{"formula": "SiO2 layer on the (110) surface of silicon", "case": "Si atom (bonded to 1 H at 1.70 Å and 4 Si at 2.33 to 2.54 Å; bonded to the added H; 6.8 Å into the Si from the interface) at interstitial H (charge -1; 8.2 Å into the Si from the interface) in a stack", "xc": "HSE06 ΔSCF", "remark": "atoms' shifts narrowly missed their lab check; one small model of the interface; the frozen core made Si's shifts 12% too large in test molecules", "core-level Si 2p binding-energy shift (relative to the mean line inside the Si without the defect) [eV]": -0.46}